DFT results

compound, case, theory, remark, Ea for permeation (highest transition state on the easiest route through the glass vs. the free gas) [eV], migration barrier from the lowest-energy site to the highest saddle point on the most favorable path through the glass [eV]
amorphous silicon oxycarbide with 9% C and no H (modelled as Si42C10O64), "one CH4 molecule, at one cell's bottleneck, in a ring of 7 Si and 7 O atoms, centred 2.31 Å from the nearest atom of the undisturbed glass, closest contact H to O 2.12 Å", PBE0-D3(BJ) on r²SCAN+rVV10 geometries, not checked against measurements; the glass is a bond-switching model, 1.35, 1.72